Simulation summary

Crystal & Space group & System & Method & Volume [Å³/atom] \\
\hline
Rb2AuCuSe2 & C2/m & - & r²SCAN+D3(BJ)-ATM+SOC & 33.3 \\
TaGe & Fdd2 & - & HISS+SOC & 17.5 \\
Ti2Au2C & R-3m & - & r2SCAN meta-GGA & 14.7 \\
TaNbAsP & Pc & biaxially strained by +1% in the (010) plane & SevenNet-l3i5 (machine-learned potential) & 17.1 \\